When Gd on Zn's site in Zn4SeS3 (P-43m) (an ordered alloy) is calculated with DD-RSH-CAM, the distance from the Gd atom to its nearest neighbour, S (charge +1) is 2.60 Å, the displacement of the Gd atom from the lattice site (charge +1) is 0.10 Å, the distance from the Gd atom to its nearest neighbour, S (charge -1) is 2.60 Å and the displacement of the Gd atom from the lattice site (charge -1) is 0.27 Å.